Computed values

| Compound | Space group | Case | Method | Remark | Dissociation barrier of adsorbed H$_{2}$ (r2SCAN) [eV] | DFT-r2SCAN reaction barrier for H$_{2}$ dissociation starting from the free molecule and clean surface [eV] | Adsorption energy ΔE$_{ads}$ of H$_{2}$ dissociated into neighboring fragments, calculated with r2SCAN [eV] | H$_{2}$ dissociation TS energy (r2SCAN) [eV] |
|---|---|---|---|---|---|---|---|---|
| YCu$_{9}$Sn$_{2}$ | No. 127 | (001) facet | r²SCAN | on the Cu side of (001), next to Cu | 0.49 | 0.208 | -0.49 | 0.21 |